Calculated properties

Q: What does rev-vdW-DF2 give for Sc-substituted NiSi2(111) (Si-terminated, one Si → Sc, site depth 3.0 Å)?
A: The height of Sc above the clean surface's top atoms is -2.91 Å, the displacement of Sc from the lattice site is 0.13 Å, the distance from Sc to the nearest Ni is 2.42 Å, the distance from Sc to the nearest Si is 2.73 Å, the Bader charge of Sc is 1.37 e and the largest displacement of a host atom is 0.22 Å.